First-principles data

According to HISS, N on O's site in amorphous InGaZnO4 (at an O site originally bonded to Ga at 1.90 Å, Zn at 2.13 Å, In at 2.18 Å, In at 2.25 Å) (remark: a learned potential made the glass; not checked against measurements, and a related check on crystals missed; a single hole may be bound too weakly; one site in one model) has an effective correlation energy U_eff of 0.25 eV.

According to r2SCAN-D4//ωB97X-D3(BJ), the gas-phase reaction between MoOF₄ and BCl₃ yielding the addition product Mo(BCl₂O)ClF₄ (remark: not checked against measurements) has an enthalpy of the singlet transition state for step 1 of 2 relative to the separated reactants at 298 K of 55.1 kJ mol⁻¹.

According to PBE0-D3(BJ) on r2SCAN+rVV10 geometries, the reaction Si-O + HF → Si-F + H-O of one molecule with one Si-O bond in borosilicate glass with four B to 15 Si (modelled as Si30B8O72) (at one 1.63 Å bond picked for a low transition state, with the attacked Si bonded to 4 O, and the leaving O to 2 Si at an angle of 133° to the bond) (remark: not checked against measurements; the glass is a bond-switching model) has a reactant complex energy with respect to the isolated molecule and the empty glass of -0.45 eV.

At the r2SCAN on r2SCAN+rVV10 geometries level, intact adsorbed AlMe2Cl on OH-covered 4H-SiC (0001) face (one OH per topmost silicon atom) (surface coverage 1.02 nm⁻²) (remark: an idealized termination) shows a ΔE_vac relative to the adsorbate-free surface of 0.91 eV.